Calculated properties

When an In atom (bonded to 4 O; 3.61 Å from the defect) at an O vacancy with one H 2.1 Å away (charge -1; as H on metal; the missing O was bonded to 3 In and 1 Zn; the metals nearest to the vacant site are Zn at 1.7 Å, In at 1.7 Å, In at 2.1 Å, In at 2.6 Å and Zn at 3.6 Å) in amorphous In-Ga-Zn-O (In:Ga:Zn = 2:1:2) is calculated with r²SCAN (remark: not checked against measurements; a learned potential made the glass; it may ionize in a larger cell; metals trap two of the electrons, and in HSE06 such forms are almost never as stable as charge +1; without the cell's charged background, about 0.2 eV higher per unit of positive charge; with the core hole its sign may differ), the initial-state ΔBE(In 1s) vs. the In mean in the defect-free film is 0.15 eV and the In 1s binding energy shift in the initial-state approximation, relative to the same atom without the defect is -0.26 eV.
When an In atom (bonded to 5 O; 3.92 Å from the defect) at interstitial H (charge -1; as a hydroxyl; nearest metals In at 2.7 Å, In at 2.8 Å, In at 2.9 Å, In at 3.2 Å and In at 3.7 Å) in In2O3 (amorphous) is calculated with r²SCAN (remark: not checked against measurements; a learned potential made the glass; metals trap two of the electrons, and in HSE06 such forms are almost never as stable as charge +1; without the cell's charged background, about 0.2 eV higher per unit of positive charge; with the core hole its sign may differ), the initial-state ΔBE(In 1s) vs. the In mean in the defect-free film is -0.15 eV and the In 1s binding energy shift in the initial-state approximation, relative to the same atom without the defect is 0.01 eV.
We ran r²SCAN on an In atom (bonded to 5 O; 2.78 Å from the defect) at an O vacancy holding one H (charge -1; as H on metal; the missing O was bonded to 1 In and 2 Ga; nearest metals Ga at 1.5 Å, In at 1.6 Å, Ga at 2.3 Å, Ga at 3.3 Å and In at 3.4 Å) in amorphous indium gallium oxide with an atomic In:Ga ratio of 1:2 (remark: not checked against measurements; a learned potential made the glass; metals trap two of the electrons, and in HSE06 such forms are almost never as stable as charge +1; without the cell's charged background, about 0.2 eV higher per unit of positive charge; with the core hole its sign may differ) and found that its initial-state ΔBE(In 1s) vs. the In mean in the defect-free film is -0.15 eV and its In 1s binding energy shift in the initial-state approximation, relative to the same atom without the defect is -0.03 eV.